compound  space group  functional  result
barium silver germanide (Ba2Ag5Ge3)  P-4m2, No. 115  r2SCAN  NN Ag–Ge separation 2.60 angstrom; Ge–Ge nearest-neighbor distance 2.71 angstrom; Ag–Ag nearest-neighbor distance 2.77 angstrom; NN Ba–Ag separation 3.50 angstrom
Ti-Mn-Ir compound Ti3MnIr4  P4/mmm, No. 123  r2SCAN  Ti 3d orbital occupancy per atom 2.8; centre of gravity of the occupied Ti 3d states with respect to the Fermi energy -3.38 eV; Mn 3d orbital occupancy per atom 5.5; centre of gravity of the occupied Mn 3d states with respect to the Fermi energy -3.36 eV; Ir 5d orbital occupancy per atom 8.0; centre of gravity of the occupied Ir 5d states with respect to the Fermi energy -3.92 eV
lanthanum silver zinc fluoride (LaAgZnF6)  P42nm, No. 102  r2SCAN  volume per atom 16 Å^3/atom
Ba-Au-Ga compound BaAu4Ga4  P42/nmc, No. 137  r2SCAN  mean Bader charge on barium atoms 1.38 e; mean Bader charge on gold atoms -0.85 e; mean Bader charge on gallium atoms 0.50 e
scandium hafnium carbide (ScHf5C6)  C2/m, No. 12  r2SCAN  Drude plasma frequency 4.45 eV; rms Fermi velocity ⟨v_F²⟩^(1/2) 6.43 ×10⁵ m/s; ρ0 × λ 17.3 ×10⁻¹⁶ Ω m²; lowest plasma frequency ωp 4.39 eV; Drude plasma energy (maximum over directions) 4.51 eV; electrical resistivity times electron mean free path (ρ·λ) for transport along the best axis 16.5 ×10⁻¹⁶ Ω m²
Sc2PtSi2  Immm  r2SCAN  imaginary part of the interband dielectric function at 0.5 eV 41; imaginary part of the interband dielectric function at 0.75 eV 26; imaginary part of the interband dielectric function at 1 eV 22; imaginary part of the interband dielectric function at 1.25 eV 22; imaginary part of the interband dielectric function at 1.5 eV 18; imaginary part of the interband dielectric function at 2 eV 13
tantalum rhodium germanide (TaRhGe)  F-43m, No. 216  r2SCAN  energy above the convex hull 0.0 meV/atom; cohesive energy of the solid 6.38 eV per atom; crystal density 11.33 g cm⁻³; ΔEf with SOC -0.614 eV per atom
La-Sc-Zn compound La4ScZn  P4/mmm, No. 123  r2SCAN  total magnetic moment per atom 0.0 Bohr magnetons per atom
silver plutonium bromide (Ag2PuBr8)  C2/m, No. 12  HSE06  calculated band-gap energy 1.5 eV
KAu(SO4)2  C2/c, No. 15  r2SCAN  formation energy per atom -1.3 eV per atom
La-Pd-Cu-Ga compound LaPdCu2Ga2  Cmmm, No. 65  r2SCAN  C_abs/V of a small sphere in water (400–700 nm) 21 μm²/μm³; C_abs/V of a small sphere in water (700–1350 nm) 5.7 μm²/μm³
palladium indium phosphide (Pd8In2P)  P4/mmm, No. 123  r2SCAN  mean imaginary dielectric constant ε₂ due to interband transitions at wavelengths of 800 to 2500 nm 43
K6BaBr8  Fm-3m  r2SCAN+rVV10  second-order elastic constant C11 33.0 GPa; second-order elastic constant C12 4.1 GPa; second-order elastic constant C44 4.7 GPa
barium tantalum arsenide (BaTa2As2)  I4/mmm, No. 139  r2SCAN  mean imaginary dielectric constant ε₂ due to interband transitions at wavelengths of 800 to 2500 nm 9.1
IrHCl6  C2/m  r2SCAN+rVV10  unsigned on-site spin magnetic moment (Ir, w/ SOC) 0.61 Bohr magnetons
ZnAlBS4  I-4, No. 82  r2SCAN  mean Bader charge on zinc atoms 0.98 e; mean Bader charge on aluminum atoms 2.34 e; mean Bader charge on boron atoms 1.66 e; mean Bader charge on sulfur atoms -1.24 e
dysprosium tin germanide (DySnGe)  Cmcm, No. 63  r2SCAN  hyperbolic window width 0.00 eV; mean imaginary dielectric constant ε₂ due to interband transitions at wavelengths of 800 to 2500 nm 30
Pd2Ag3Au  P-3m1  r2SCAN  imaginary part of the interband dielectric function at 3 eV 7.8; imaginary part of the interband dielectric function at 5 eV 4.3
Ti-V-Al compound TiV4Al5  P4/mmm, No. 123  r2SCAN  Ti 3d orbital occupancy per atom 3.0; centre of gravity of the occupied Ti 3d states with respect to the Fermi energy -1.48 eV; V 3d orbital occupancy per atom 4.0; centre of gravity of the occupied V 3d states with respect to the Fermi energy -1.81 eV; Al 3p orbital occupancy per atom 2.4; centre of gravity of the occupied Al 3p states with respect to the Fermi energy -3.55 eV
Na3InAs2  P21/c  r2SCAN  barycentre of the filled part of the As 4p band referenced to the valence band edge Ev -1.59 eV
Sc4MgZn3  P4/mmm  r2SCAN  bulk modulus B 70 GPa
barium scandium neptunium oxide (Ba3Sc2NpO9)  P-3m1, No. 164  r2SCAN+U  NN Sc–O separation 2.04 angstrom; NN Np–O separation 2.06 angstrom; NN Ba–O separation 2.88 angstrom
strontium chlorapatite (Sr5(PO4)3Cl)  -  r2SCAN  electron effective mass 0.50 m_0
strontium rhodium germanide (SrRhGe2)  Cmcm, No. 63  r2SCAN  Rh 4d orbital occupancy per atom 8.5; centre of gravity of the occupied Rh 4d states with respect to the Fermi energy -2.69 eV; Ge 4s orbital occupancy per atom 1.5; centre of gravity of the occupied Ge 4s states with respect to the Fermi energy -8.76 eV; Ge 4p orbital occupancy per atom 3.0; centre of gravity of the occupied Ge 4p states with respect to the Fermi energy -2.89 eV